First-principles data

Compound; System; Theory; Remark; Electron energy at the ionization cross section maximum [eV]
gaseous THF; name: tetrahydrofuran; binary-encounter-Bethe (BEB) theory on G0W0 levels//ωB97X-D3(BJ); not checked against measurements; 78
gaseous ZnCl2(SMe2); name: dichloro(dimethyl sulfide)zinc; binary-encounter-Bethe (BEB) theory on G0W0 levels//ωB97X-D3(BJ); not checked against measurements; 74
gaseous CH2tBu; name: neopentyl radical; binary-encounter-Bethe (BEB) theory on G0W0 levels//ωB97X-D3(BJ); not checked against measurements; 72
gaseous AsMe2(NCO); name: (isocyanato)dimethylarsine; binary-encounter-Bethe (BEB) theory on G0W0 levels//ωB97X-D3(BJ); not checked against measurements; 76
gaseous C6H6; name: benzene; binary-encounter-Bethe (BEB) theory on G0W0 levels//ωB97X-D3(BJ); not checked against measurements; 72
gaseous BCl2(dmp); name: dichloro(3-dimethylaminopropyl)borane; binary-encounter-Bethe (BEB) theory on G0W0 levels//ωB97X-D3(BJ); not checked against measurements; 72
gaseous CF3CO; name: trifluoroacetyl radical; binary-encounter-Bethe (BEB) theory on G0W0 levels//ωB97X-D3(BJ); not checked against measurements; 112
gaseous SeOF3; name: trifluorooxoselenium; binary-encounter-Bethe (BEB) theory on G0W0 levels//ωB97X-D3(BJ); not checked against measurements; 108
gaseous PbF4; name: lead tetrafluoride; binary-encounter-Bethe (BEB) theory on G0W0 levels//ωB97X-D3(BJ); "not checked against measurements; too low, as an outer core shell is left out"; 110
gaseous In(SH)3; name: tris(sulfanyl)indium; binary-encounter-Bethe (BEB) theory on G0W0 levels//ωB97X-D3(BJ); not checked against measurements; 64
gaseous BPhCl2; name: dichloro(phenyl)borane; binary-encounter-Bethe (BEB) theory on G0W0 levels//ωB97X-D3(BJ); not checked against measurements; 71
gaseous GaCl2(OH2); name: aquadichlorogallium; binary-encounter-Bethe (BEB) theory on G0W0 levels//ωB97X-D3(BJ); not checked against measurements; 72
gaseous SiCl3I; name: trichloroiodosilane; binary-encounter-Bethe (BEB) theory on G0W0 levels//ωB97X-D3(BJ); not checked against measurements; 64
gaseous pyrazine; -; binary-encounter-Bethe (BEB) theory on G0W0 levels//ωB97X-D3(BJ); not checked against measurements; 78
gaseous SO2F2; name: sulfuryl fluoride; binary-encounter-Bethe (BEB) theory on G0W0 levels//ωB97X-D3(BJ); not checked against measurements; 110
gaseous AsH(OH); name: hydrido(hydroxo)arsenic; binary-encounter-Bethe (BEB) theory on G0W0 levels//ωB97X-D3(BJ); not checked against measurements; 70